DFT results

We ran ωB97M-V//ωB97X-D3(BJ) on the gas-phase dissociation MoEtCl⁺ → MoEt⁺ (rearranged) + Cl (remark: not checked against measurements) and found that its dissociation energy (T = 0 K) is 3.37 eV.
When O interstitial in amorphous InGaZnO4 (at a site where it rests at charge 0 as a peroxide ion, with O bonded to Ga at 1.86 Å, Ga at 2.25 Å, and O bonded to Zn at 1.92 Å) is calculated with HISS (remark: a learned potential made the glass; not checked against measurements, and a related check on crystals missed; one site in one model; includes a lasting rearrangement of the glass), the (0/2-) CTL below the CBM is 1.70 eV and the (0/2-) CTL above the VBM is 1.69 eV.
When the inversion boundary (IDB* model) with (10-10) boundary plane in hexagonal indium mononitride (InN) (#186) (electron concentration 2×10²⁰ cm⁻³) is calculated with HSE06 on r2SCAN geometries (remark: not checked against measurements; the cell has little or no gap), the fault energy per unit area is 196 mJ/m².
We ran DFT-r2SCAN on hexagonal aluminium nitride (AlN) (#186) (wurtzite-type, compressed along [2-1-10] with transverse and shear stresses relaxed to zero) (remark: past the first instability in r2SCAN) and found that its Al-N bond length (most elongated or least shortened bond) under a compressive strain of 16% is 1.855 Å, its Al-N bond length (most elongated or least shortened bond) under a compressive strain of 18% is 1.849 Å, its Al-N bond length (most elongated or least shortened bond) under a compressive strain of 20% is 1.844 Å, its Al-N bond length (most elongated or least shortened bond) under a compressive strain of 22% is 1.837 Å, its Al-N bond length (most elongated or least shortened bond) under a compressive strain of 24% is 1.832 Å and its Al-N bond length (most elongated or least shortened bond) under a compressive strain of 26% is 1.824 Å.
We ran DFT-r2SCAN on a Pd_Si center in β-trisilicon tetranitride (#176) (spin magnetic moments of 2 and 3 μB in charge states 0 and -1, respectively) (remark: the spin is unsure; a lower electronic state was found; such values missed their lab check) and found that its lattice relaxation energy in charge state 0, starting from the relaxed structure of charge state -1 is 0.57 eV, its Huang–Rhys factor S for relaxation in charge state 0 from the geometry of charge state -1 is 14, its ħΩ (charge 0, 0/-1 configuration coordinate) is 29 meV, its lattice relaxation energy in charge state -1, starting from the relaxed structure of charge state 0 is 0.73 eV, its Huang–Rhys factor S for relaxation in charge state -1 from the geometry of charge state 0 is 18 and its ħΩ (charge -1, 0/-1 configuration coordinate) is 31 meV.
When the reaction Si-O + H2O → Si-OH + H-O of one molecule with one Si-O bond in a-Si2N2O (one 1.63 Å bond in a 120° Si–O–Si bridge, selected for low TS energy, attack at the Si center bearing 3 O and 1 N, leaving O shared by 2 Si, evaluated with the still intact molecule next to the bond) is calculated with r2SCAN+rVV10 (remark: a learned potential made the glass), the Bader charge on the attacked Si atom is 3.22 e, the atoms-in-molecules (AIM) net charge of the leaving oxygen is -1.63 e, the partial charge (Bader) on the molecule's O is -1.36 e and the net Bader charge on the transferring H is 0.69 e.
We ran DFT-r2SCAN on an O atom (bonded to 4 In; 2.60 Å from the defect) at an O vacancy holding one H (charge +1; as H on metal; the missing O was bonded to 4 In; nearest metals In at 2.2 Å, In at 2.2 Å, In at 2.5 Å, In at 3.1 Å and Zn at 3.4 Å) in amorphous In-Ga-Zn-O (In:Ga:Zn = 10:1:1) (remark: such values missed their lab check; a learned potential made the glass; the sign means little, as η is near 1) and found that its C_Q(¹⁷O) is -1.24 MHz and its EFG asymmetry parameter η is 0.96.
When Si-substituted rutile TiO2 (1 Si_Ti per 8-f.u. cell) (epitaxial (110) film fully strained on a MoO2 substrate, monoclinic Cm, parent rutile axes a ≤ b, monodomain, 0 K, strain held fixed) is calculated with r2SCAN+rVV10 with PBEsol's Born charges and ε∞ (remark: this method missed its lab check; for one orientation of the dopants; the cell is polar, so this may be a frozen ferroelectric's response; undoped rutile TiO2 comes out much too soft), the lowest principal static dielectric constant is 40.2, the middle principal value of the diagonalised static permittivity tensor is 65.6 and the largest principal static dielectric constant is 67.5.
We ran ωB97M-V//ωB97X-D3(BJ) on gaseous AsOF3 (name: trifluorooxoarsenic) and found that its F 2p contribution to the orbital occupied by the extra electron at the optimized anion geometry is 31 %, its As 4s contribution to the orbital occupied by the extra electron at the optimized anion geometry is 26 %, its O 2p contribution to the orbital occupied by the extra electron at the optimized anion geometry is 20 %, its As 4p contribution to the orbital occupied by the extra electron at the optimized anion geometry is 17 %, its share of the attached electron's orbital in the relaxed anion not accounted for by the isolated atoms' occupied shells is 5 % and its RMS radius of the excess-electron orbital in the relaxed anion is 1.7 Å.
We ran DFT-HSE06 on Si4O5N2/Si(001) interface with a nearby oxygen vacancy (within a-Si4O5N2, 4.8 Å beyond interface 2, first shell of 2 Si) (remark: one site in one model) and found that its M_tot (spin) for charge state +1 is 1 Bohr magnetons, its d(Si–Si), shortest across the vacancy in the +1 charge state is 4.37 Å and its max. Hirshfeld spin per atom (Si, q = +1) is 0.61 Bohr magnetons.
We ran RPA@PBEsol//r2SCAN+rVV10 on NH3 on Si(110) whose top Si atoms each carry one H (molecular adsorbate, areal density 0.80 nm⁻²) (remark: not checked against measurements) and found that its adsorption energy, negative when adsorption is favourable is -0.10 eV.
When the gas-phase reaction Si(CH3)2(N(CH3)2)2 + Si(O)(OSiH3)3 → Si(CH2)(CH3)(N(CH3)2)2 + Si(OH)(OSiH3)3 (second reactant: a molecular model of a non-bridging oxygen, which is an Si-O radical; surface modeled: silica) is calculated with ωB97M-V//ωB97X-D3(BJ) (remark: not checked against measurements), the enthalpy change from reactants to products at 298 K is -85.0 kJ mol⁻¹, the ΔG_rxn (100 °C, 1 bar) is -86.3 kJ mol⁻¹, the ΔG_rxn (200 °C, 1 bar) is -87.3 kJ mol⁻¹, the ΔG_rxn (300 °C, 1 bar) is -88.6 kJ mol⁻¹ and the ΔG_rxn (400 °C, 1 bar) is -90.1 kJ mol⁻¹.
We ran a collision-limit estimate on PBE0-D3(BJ) on the gas-phase reaction TaCl2 → TaCl + Cl (remark: not checked against measurements; a ground state's spin is unsure; spin-orbit coupling is treated only roughly) and found that its log₁₀ of the upper-bound high-pressure-limit rate coefficient in s⁻¹ at 200 °C is -43.2, its log₁₀ of the upper-bound high-pressure-limit rate coefficient in s⁻¹ at 300 °C is -32.8 and its log₁₀ of the upper-bound high-pressure-limit rate coefficient in s⁻¹ at 400 °C is -25.5.
We ran r2SCAN+rVV10 on a neutral C atom on Ge's site in clean (001) surface of germanium with 2×1 periodicity (slab model with a 1.28 nm² lateral cell) (remark: this method missed its lab check) and found that its segregation energy from the ninth to the top atomic layer, negative if favourable is -0.51 eV, its segregation energy to the 2nd atomic layer from the 9th (negative = energetically favored) is -0.33 eV, its E_seg(9→3), inter-row site, negative = favourable is 0.31 eV, its segregation energy from the ninth to the third atomic layer (under a dimer row), negative if favourable is -0.64 eV, its segregation energy from layer 9 to layer 4 (between dimer rows), negative if favorable is 0.25 eV and its ΔE_seg (L9 → L4, sub-dimer-row site), <0 favourable is -0.54 eV.
We ran B2GP-PLYP-D3(BJ)//ωB97X-D3(BJ) on the gas-phase dissociative electron attachment e⁻ + GeH2(NMe3) → GeH2⁻ + NMe3 (remark: not checked against measurements) and found that its thermodynamic threshold energy at 0 K is 0.24 eV.
We ran DFT-HSE06 on Pb on Mg's site in MgO (Fm-3m) (in its lowest form at each charge) (remark: not checked against measurements) and found that its ΔE_f (q = 0) at a hydrostatic volume change ΔV/V_0 = -1.5% is 322 meV, its ΔE_f (q = 0) at a hydrostatic volume change ΔV/V_0 = +1.5% is -311 meV, its change in defect formation energy at -2% biaxial strain in the (001) plane for charge state 0 is 632 meV, its change in defect formation energy at +2% biaxial strain in the (001) plane for charge state 0 is -520 meV, its change in defect formation energy at -1% strain under uniaxial stress along [110], charge state 0 is 139 meV and its change in defect formation energy at +1% strain under uniaxial stress along [110], charge state 0 is -135 meV.